Calculated properties

* bixbyite In2O3 (space group Ia-3), Mn migration by the interstitial mechanism, path: the lowest for long-range travel, charge +3: GGA-PBEsol (remark: depends on the cell's size; a rival form or path lies close; the supercell may bias an open shell's anisotropy; not checked against measurements) minimum ∂E$_m$/∂ε$_{biax}$ over orientations, (001) plane, tensile strain positive -63 meV/%, strain derivative of the migration barrier for biaxial strain in the (001) plane (tensile positive), maximum over orientations -38 meV/%, lower limit over orientations of the slope of hopping barrier versus tensile strain, uniaxial loading along [110] -27 meV/%, max. dE_m/dε over orientations (uniaxial stress ∥ [110], tensile ε > 0) 2 meV/%
* anatase TiO$_2$ (space group I4$_1$/amd), Mn$_{i}$ migration, path: the lowest for long-range travel, charge +3: r²SCAN (remark: the supercell may bias an open shell's anisotropy; not checked against measurements) dE_m/dε for in-plane biaxial strain, (001) plane (ε > 0 in tension) 53 meV/%, lower limit over orientations of the slope of hopping barrier versus tensile strain, uniaxial loading along [100] -49 meV/%, max. dE_m/dε over orientations (uniaxial stress ∥ [100], tensile ε > 0) 92 meV/%
* ordered Hf$_{0.5}$Zr$_{0.5}$O$_2$ (space group Pc), Cr$_{i}$ migration, an ordered alloy, path: the lowest for long-range travel along one line, charge +3: GGA-PBEsol (remark: a rival form or path lies close; the supercell may bias an open shell's anisotropy; not checked against measurements) dE_m/dε for in-plane biaxial strain, (001) plane (ε > 0 in tension) 58 meV/%, strain sensitivity of the diffusion (migration) barrier, ∂E$_m$/∂ε, uniaxial stress along [100], tension positive 37 meV/%
* 4H-SiC (space group P6$_3$mc), vacancy-assisted diffusion of substitutional Sn on Si sites, path: the lowest for long-range travel within one plane, charge -2: HSE (remark: a rival form or path lies close; the supercell may bias an open shell's anisotropy; not checked against measurements) dE_m/dε for in-plane biaxial strain, (001) plane (ε > 0 in tension) 31 meV/%, lower limit over orientations of the slope of hopping barrier versus tensile strain, uniaxial loading along [100] -83 meV/%, max. dE_m/dε over orientations (uniaxial stress ∥ [100], tensile ε > 0) 185 meV/%